First-principles data

DFT (r2SCAN) gives tetragonal Ag3AuGeSb3 (space group P4/mmm, No. 123) (remark: doubtful: the cell and its end members may not have kept one structure) a formation energy referenced to the Pm-3m phases of Au4GeSb3 and Ag4GeSb3 of 3.837 meV per atom.